SrPb2Te3 [P-3m1] was studied in LDA, where its effective mass of electrons equals 0.16 m_0. silver orthothiophosphate [Pmn2₁, No. 31] ([001]–[010] shear strain: +2.25%) was studied in PBEsol, where its effective mass of electrons equals 0.20 m_0.